DFT results

Q: What does HSE06 give for an Al vacancy near the interface of Si3N4 on the polar faces of Al0.25Ga0.75N (1.4 Å inside Al0.25Ga0.75N from its N-polar (000-1) interface with Si3N4 (interface 2), bonded to 4 N) (remark: one site in one model; includes a wider rearrangement of the stack; not converged with the cell's size; this method missed its lab check; includes rebonding)?
A: The vertical trap level above EV of Al0.25Ga0.75N, charge state -1 → -2 is 3.76 eV, the E_rel (q: -1 → -2, after the vertical transition) is 1.71 eV and the total mass-weighted displacement, -1/-2 is 18.2 amu^½ Å.

Task: estimate the HSE06 result for the N_O centre near the interface of Al2O3-capped Al0.25Ga0.75N(0001) (z = 1.0 Å into the a-Al2O3 from interface 1, Al0.25Ga0.75N Ga face (0001) against amorphous Al2O3, coordinated by 2 Al and 1 Ga) (remark: one site in one model; one charge is only metastable; the glass itself may hold the carrier; the defect moves or rebonds away from this site; includes a wider rearrangement of the stack; not converged with the cell's size; this method missed its lab check; includes rebonding).
Answer: vertical trap level above EV of Al0.25Ga0.75N, charge state +5 → +4 1.95 eV and total mass-weighted displacement, +5/+4 8.0 amu^½ Å